Calculated properties

Calculations on intermetallic VNiZn2 (space group #99) with r²SCAN yield a reflection dip wavelength λ_dip of 620 nm and a R at the reflectance dip of 53 %.
With r²SCAN, we obtain for intermetallic La2Mg6In3 (space group #189) a reflection dip wavelength λ_dip of 430 nm and a R at the reflectance dip of 54 %.
With r²SCAN, we obtain for the strontium magnesium platinum germanide Sr2MgPt4Ge3 (space group #115) a reflection dip wavelength λ_dip of 410 nm and a R at the reflectance dip of 36 %.
With r²SCAN, we obtain for intermetallic La6Mg5Sn (space group #65) a reflection dip wavelength λ_dip of 480 nm and a R at the reflectance dip of 52 %.
With r²SCAN, we obtain for TiNiCuZn (space group F-43m) a reflection dip wavelength λ_dip of 420 nm and a R at the reflectance dip of 42 %.
Calculations on Hf4SnC2Sb (space group #187) with r²SCAN yield a reflection dip wavelength λ_dip of 520 nm and a R at the reflectance dip of 44 %.
Calculations on intermetallic Ti3CrIr2 (space group #123) with r²SCAN yield a reflection dip wavelength λ_dip of 400 nm and a R at the reflectance dip of 51 %.
Calculations on the strontium rhodium iridium germanide Sr2RhIrGe2 (space group #72) with r2SCAN+rVV10 yield a reflection dip wavelength λ_dip of 460 nm and a R at the reflectance dip of 28 %.
Calculations on intermetallic ErPdZn (space group #189) with r²SCAN yield a reflection dip wavelength λ_dip of 520 nm and a R at the reflectance dip of 46 %.
Calculations on Tb4CoCd (space group F-43m) with r²SCAN yield a reflection dip wavelength λ_dip of 620 nm and a R at the reflectance dip of 52 %.
With r²SCAN, we obtain for intermetallic Ta6Nb (space group #148) a reflection dip wavelength λ_dip of 560 nm and a R at the reflectance dip of 37 %.
Calculations on Co2MoSi (space group P4/mmm) with r²SCAN yield a reflection dip wavelength λ_dip of 670 nm and a R at the reflectance dip of 50 %.